Calculated properties

When Pd lattice-matched in-plane to an W(110) substrate (3 ML coverage) is calculated with r²SCAN+rVV10, the work function Φ is 5.21 eV, the shortest distance between the first layer and substrate W atoms is 2.68 Å, the mean Bader charge per first-layer atom is -0.29 e, the size of the outermost atomic layer's Hirshfeld spin moment, per atom is 0.00 μ_B and the surface d-band center vs. EF, top layer is -1.62 eV. We ran PBE0-D3(BJ) on the gas-phase reaction [GaBr]2 → 2 GaBr and found that its 298 K dissociation enthalpy is 67.6 kJ mol⁻¹ and its reaction entropy change at 298 K, 1 bar is 127 J/(mol K). We ran transition-state theory on HSE06-D3(BJ)//r²SCAN+rVV10 on the reaction Ru(tmm)(CO)3 → Ru(tmm)(CO)2* + CO (Ru(tmm)(CO)3 = tricarbonyl(trimethylenemethane)ruthenium) at a full inhibitor layer of trimethoxy(propyl)silane (bound by Si(nPr)(OMe)3 + H* → SiC5H13O2* + CH4O; 2.0 per nm²) on amorphous TiO₂ surface with an OH density of 4.1 nm⁻² (lateral cell area 1.46 nm², under 10 Pa of gas) (remark: not checked against measurements; one patch of a glass that a learned potential made; with estimated vibrations) and found that its log10 k_fwd (k_fwd in s⁻¹, adsorbed reactant) at 250 °C is -5.7. When N on O's site in amorphous InGaZnO4 (at an O site originally bonded to Zn at 1.92 Å, Zn at 1.95 Å, In at 2.09 Å, Zn at 2.22 Å) is calculated with HSE06 (relaxed in HSE06) (remark: a learned potential made the glass; not checked against measurements, and a related check on crystals missed; one site in one model), the O-vacancy filling reaction energy vs. ½N₂ (q_empty = 0, q_filled = -1, EF at CBM, favorable below zero) is 0.82 eV and the O-vacancy filling reaction energy vs. ½N₂ (q_empty = +2, q_filled = -1, EF at CBM, favorable below zero) is 0.39 eV. When interstitial C in monoclinic HfO2 (space group P21/c) (net spin 1 μB at charge +3 and 0 μB at charge +2, in a metastable form at charge +2) is calculated with DD-r²SCAN (remark: one charge is never the lowest (negative U)), the trap level Et − Ev (2+/3+) is 2.90 eV and the trap depth Ec − Et (2+/3+) is 3.68 eV. We ran PBEsol on r²SCAN geometries on the Mn_{Ta} defect in tantalum metal (Ta) (space group Im-3m) (remark: not checked against measurements) and found that its impurity formation energy of Mn with μ_Mn = E_bulk(Mn) is 0.08 eV. We ran DFT (r2SCAN) on P on the Al site at the Σ3 (111)[1-10] symmetric tilt grain boundary of CsCl-type NiAl (areal solute density 3.52 atoms/nm²) and found that its shortest phosphorus-nickel distance is 2.26 Å, its Bader charge on the phosphorus solute is -0.55 e and its normal expansion relative to the clean grain boundary is 0.03 Å. We ran CCSD(T)//ωB97X-D3(BJ) on gaseous AlMe2(tBu) (name: (tert-butyl)dimethylaluminium) (remark: not checked against measurements; the ion is at best metastable) and found that its AEA is 0.17 eV and its negative-ion vertical detachment energy is 0.85 eV. We ran rev-vdW-DF2 on O in place of one W atom 4.6 Å below the W(100) surface (O relaxes off the site) (remark: this method missed its lab check on pure metals) and found that its ΔE for host + H₂O(g) → host with O replacing one W + H₂(g) + W(s) is 3.25 eV. When MoCl5 adsorbed on a full inhibitor layer of acetic acid (bound by AcOH + NH2* → C2H3O2* + NH3; 4.3 per nm²), less one molecule per cell, on amorphous Si₃N₄ surface with 4.3 NH₂ nm⁻² and 4.3 NH nm⁻² (1.16 nm² periodic slab model) is calculated with optB88-vdW//r²SCAN+rVV10 (remark: not checked against measurements; one patch of a glass that a learned potential made; the slab has a lower form), the adsorption energy for molecular (undissociated) adsorption, negative if favorable is -1.40 eV. When 3C-SiC:Ga (F-43m, [Ga] = 3.0×10²¹ cm⁻³, 6.25% of Si sites) (neutral dopants on a regular lattice, r2SCAN cell of the dopant-free crystal, SOC off) is calculated with LAK on r²SCAN geometries (remark: not checked against measurements), the cell volume times rms matrix element of the dopant potential between valence states separated by 1.02 Å⁻¹ and lying 0.17 eV from the band edge is 59 eV Å³. We ran ωB97X-D3(BJ) on gaseous AlFI⁻ (singlet, anion of: fluoroiodoaluminium) and found that its harmonic frequency ω_1 (of 3 modes, lowest first) is 133 1/cm, its harmonic frequency ω_2 (of 3 modes, lowest first) is 240 1/cm and its harmonic frequency ω_3 (of 3 modes, lowest first) is 682 1/cm. When the reaction triazole → C2H2N3* + H* (by N-H scission; triazole = 1,2,4-triazole) on bare copper(111) (lateral cell area 0.88 nm², under 10 Pa of gas) is calculated with transition-state theory on optB88-vdW//r²SCAN+rVV10 (remark: r2SCAN+rVV10 missed its lab check on sticking probabilities; assumes that the H is carried off), the log10(r_net / s⁻¹) per site at 150 °C, competing reactions neglected is -1.2, the log10(r_net / s⁻¹) per site at 250 °C, competing reactions neglected is -0.8, the log10(r_net / s⁻¹) per site at 350 °C, competing reactions neglected is -0.5 and the log10(r_net / s⁻¹) per site at 450 °C, competing reactions neglected is -0.3. We ran PBE0-D3(BJ)/SMD//B3LYP-D4 on the aqueous reaction NH2OH + Zn(OH)(OZn(OH)(H2O)2)(H2O)2 → Zn(OH)(ONH2)(H2O)2 + Zn(OH)2(H2O)2 (undissociated molecules at 1 mol/L in pure water, no explicit solvent) (remark: checked against only a few measurements) and found that its Gibbs free energy of reaction at 25 °C is 51.4 kJ mol⁻¹. When the Mo_{Ge} defect in alpha-germanium monotelluride (space group R3m) is calculated with r²SCAN+rVV10, the Bader charge of the Mo atom in charge state +1 is 0.90 e. When Ru–CH₂C(CH)CH₂ bond cleavage in Ru(CH₂C(CH)CH₂)(CO)₃*, yielding Ru(CO)₃* and CH₂C(CH)CH₂*, on Ru(10-15) is calculated with RPBE//rev-vdW-DF2 (remark: this method puts whole depositions too far uphill), the reaction energy at infinite separation of the adsorbed species is -0.42 eV. We ran r²SCAN+rVV10 on Li/h-BN free-standing monolayer with a pentagon-heptagon grain boundary, tilt angle 21.8°, homoelemental N-N bonds (one Li atom) (at the top of the penetration barrier) and found that its vertical displacement from the sheet midplane, upward positive is 0.01 Å, its Bader charge of Li is 0.85 e, its Hirshfeld-partitioned spin magnetization on Li is 0.02 μ_B, its total spin moment M_tot is 1 μ_B, its distance of closest approach between Li and N atoms is 1.70 Å and its distance of closest approach between Li and B atoms is 1.87 Å. We ran RPBE//r²SCAN+rVV10 on the etch step (*Si)2SnF2 + HF(g) → (*Si)SnF3 + *SiH (HF breaking the Sn-Si back bond; once the site has reacted with 1 F2; Sn in place of the reacting Si atom) on silicon (100) surface in the 2×1 reconstruction with one fluorine atom at each end of every dimer (lateral cell size: 1.18 nm²) (remark: r2SCAN+rVV10 missed its lab check on barriers) and found that its energy barrier from the adsorbed reactants to the transition state is 1.49 eV, its transition-state energy minus the sum of the isolated reactant energies is 1.50 eV and its Ea,rev is 1.28 eV. We ran HISS on O vacancy with added H near the amorphous SiO₂/amorphous InGaZnO₄ interface (d_int = 1.3 Å (in a-InGaZnO₄, from interface #1)) (remark: one site in one model; the passivant doesn't stay bonded at the defect; includes a wider rearrangement of the stack; not checked against measurements) and found that its Eb(H) at constant q = +1 (vs. free H atom, Eb > 0 means bound) is 3.53 eV and its binding energy of H relative to a free H atom (positive if bound), Fermi level at the CBM of amorphous InGaZnO₄ is 2.64 eV. When a Zn atom (bonded to 4 O at 1.91 to 2.03 Å) (the lower in coupling of 2 such) in amorphous mixed oxide of indium, gallium and zinc in the atomic proportions 3:1:1 (quenched structure 1, no defects) is calculated with LAK on r²SCAN geometries (remark: such values missed their lab check; a learned potential made the glass), the zinc-67 quadrupolar coupling C_Q is -21.8 MHz. When the gas-phase oxidative addition WCp2 + CH4 → WH(CH3)Cp2 is calculated with ωB97M-V//ωB97X-D3(BJ) (remark: this method missed its lab check on activation energies; DFT didn't confirm the whole path; strong spin-orbit coupling is left out), the TS enthalpy at 298 K relative to separated reactants (singlet pathway, step 2 of 2) is 39.4 kJ mol⁻¹. When the gas-phase ion-pair formation e⁻ + TaCl5(thf) → TaCl5⁻ + THF⁺ + e⁻ (thf: tetrahydrofuran) is calculated with B2GP-PLYP-D3(BJ)//ωB97X-D3(BJ) (remark: not checked against measurements), the 0 K thermochemical threshold energy is 8.10 eV. We ran ωB97M-V//ωB97X-D3(BJ) on the gas-phase dissociation TeH(NHMe)⁻ (in loosely held pieces) → Te(NHMe) + H⁻ (remark: not checked against measurements) and found that its dissociation energy at 0 K is 2.30 eV. When the gas-phase reaction CoBr2 + H2 → CoHBr + HBr is calculated with r²SCAN-D4//PBE0-D3(BJ) (remark: not checked against measurements), the heat of reaction at 298 K (ΔH, negative if exothermic) is 173.7 kJ mol⁻¹.